Task: estimate the vdW-DF-cx result for vacancy-ordered double perovskite Cs2SnCl6 [Fm-3m] (remark: doubtful).
Answer: hole mass (harmonic mean over directions) 1.683 m_e

Task: estimate the GGA-PBE result for YMn6Sn6 (Y166) [P6/mmm].
Answer: formation energy -0.1 eV/atom